First-principles data

| crystal | space group | case | method | remark | vacuum work function [eV] |
|---|---|---|---|---|---|
| Cu₈Sn(001) slab | I4/mmm, No. 139 | film 5.6 angstroms in thickness | DFT (PBEsol) | - | 4.49 |
| V₄Ru₃Co(110) slab | P4/mmm, No. 123 | film 10.5 angstroms in thickness | r2SCAN meta-GGA | doubtful | 4.51 |
| Ti₄Ta₂C₅(110) slab | C2/m, No. 12 | film 8.8 angstroms in thickness | DFT (PBEsol) | - | 3.07 |
| Ti₃Ni(001) slab | Cmcm, No. 63 | film 4.1 angstroms in thickness | DFT (PBEsol) | - | 4.01 |
| Ti₃Nb₃GeSi₂(10-10) slab | P-62m, No. 189 | film 5.9 angstroms in thickness | r2SCAN meta-GGA | - | 3.96 |
| Hf₂TiC₂(001) slab | C2/m, No. 12 | film 11.7 angstroms in thickness | r2SCAN meta-GGA | - | 2.79 |
| Y₄SeS₂(11-20) slab | R-3m, No. 166 | film 9.6 angstroms in thickness | HSE06 hybrid DFT | - | 2.73 |
| Cr4Al | - | (110) film, about 9 Å thick ({310} on the underlying cubic axes), with Mn for the outermost Cr | SOGGA | doubtful | 4.39 |
| CoNiAs(010) slab | Pnma, No. 62 | film 7.0 angstroms in thickness | r2SCAN+rVV10 | - | 4.70 |
| Pd₂NiAu(10-10) slab | R-3m, No. 166 | film 4.8 angstroms in thickness | PBEsol+SOC | - | 5.25 |
| SrMgCu₂Zn₂(11-20) slab | P-3m1, No. 164 | film 8.6 angstroms in thickness | r2SCAN+D4 | - | 3.54 |
| TiAu3Zn3 | R-3 | (10-11) surface, 11.0 Å film | HSE06 hybrid DFT | doubtful | 4.36 |